tetragonal Bi₂LuY in P4/mmm, #123 / PET-OMat-S (machine-learned potential) / elastic modulus C44: 16.57 GPa / isotropic Poisson ratio (VRH): 0.287 / longitudinal sound speed in the polycrystalline material: 3.112 km/s / S-wave velocity of the polycrystalline material: 1.702 km/s / elastic Debye temperature θ_D: 179.5 K
orthorhombic NiTaHf₂Si₄ in Pmm2, #25 / MS-PBEl / calculated energy band gap: 0.00 eV
monoclinic C₂Br₃N in P2₁/c, #14, at 1.5 GPa / optB88-vdW / calculated energy band gap: 2.66 eV
rhombohedral TaNi₂LuO₆ in R3, #146 / CAM-B3LYP / softest optical mode frequency at q = 0 (negative if unstable): 134.3 cm⁻¹